HSE06 on r2SCAN geometries run on amorphous InGaZnO4, In atom (neighbours O at 2.08, 2.11, 2.12, 2.19 and 2.27 Å; nearest metal Ga at 2.93 Å; 5.14 Å from the defect) at an O vacancy (charge +1; the missing O was bonded to 1 In, 2 Ga and 1 Zn; nearest metals Ga at 2.0 Å, In at 2.4 Å, Ga at 2.5 Å, Ga at 2.8 Å and Zn at 2.9 Å) (remark: not checked against measurements; a learned potential made the glass; it may ionize in a larger cell; this method's Ga and In couplings were 30 to 70% too small in two measured radicals; the isotropic part lacks core polarization; this form is never the stable one in HSE06) finished: a_iso(¹¹⁵In) = 124 MHz, ¹¹⁵In hyperfine interaction along the principal axis of weakest coupling = 119 MHz, middle eigenvalue of the In-115 hyperfine matrix (ordered by magnitude) = 120 MHz, principal ¹¹⁵In hyperfine coupling constant of greatest magnitude = 132 MHz
LAK on r2SCAN geometries run on In2O3 in the amorphous state, In atom (neighbours O at 2.06, 2.10, 2.17, 2.20 and 2.44 Å; nearest metal In at 3.29 Å; 1.91 Å from the defect) at an O vacancy (charge +1; the missing O was bonded to 4 In; nearest metals In at 1.9 Å, In at 2.2 Å, In at 2.3 Å, In at 2.6 Å and In at 3.6 Å) (remark: not checked against measurements; a learned potential made the glass; it may ionize in a larger cell; the isotropic part lacks core polarization; this form is never the stable one in HSE06) finished: a_iso(¹¹⁵In) = 680 MHz, ¹¹⁵In hyperfine interaction along the principal axis of weakest coupling = 653 MHz, middle eigenvalue of the In-115 hyperfine matrix (ordered by magnitude) = 654 MHz, principal ¹¹⁵In hyperfine coupling constant of greatest magnitude = 733 MHz
LAK on r2SCAN geometries run on indium gallium oxide (amorphous, 1 In per 1 Ga), In atom (neighbours O at 2.07, 2.10, 2.12 and 2.17 Å; nearest metal Ga at 2.99 Å; 2.06 Å from the defect) with the most spin in its sphere at an O vacancy (charge +1; the missing O was bonded to 3 In and 1 Ga; nearest metals In at 2.1 Å, In at 2.2 Å, In at 2.5 Å, Ga at 3.2 Å and Ga at 3.2 Å) (remark: not checked against measurements; a learned potential made the glass; the isotropic part lacks core polarization; this form is never the stable one in HSE06) finished: a_iso(¹¹⁵In) = 2065 MHz, ¹¹⁵In hyperfine interaction along the principal axis of weakest coupling = 1994 MHz, middle eigenvalue of the In-115 hyperfine matrix (ordered by magnitude) = 2000 MHz, principal ¹¹⁵In hyperfine coupling constant of greatest magnitude = 2200 MHz
LAK on r2SCAN geometries run on indium zinc oxide (amorphous, 1 In per 2 Zn), In atom (neighbours O at 2.03, 2.13, 2.17, 2.22 and 2.35 Å; nearest metal Zn at 2.85 Å; 4.92 Å from the defect) at an O vacancy (charge +1; the missing O was bonded to 2 In and 2 Zn; nearest metals In at 2.0 Å, Zn at 2.1 Å, In at 2.2 Å, Zn at 2.9 Å and Zn at 3.5 Å) (remark: not checked against measurements; a learned potential made the glass; it may ionize in a larger cell; the isotropic part lacks core polarization; this form is never the stable one in HSE06) finished: a_iso(¹¹⁵In) = 86.0 MHz, ¹¹⁵In hyperfine interaction along the principal axis of weakest coupling = 84.0 MHz, middle eigenvalue of the In-115 hyperfine matrix (ordered by magnitude) = 84.0 MHz, principal ¹¹⁵In hyperfine coupling constant of greatest magnitude = 89.0 MHz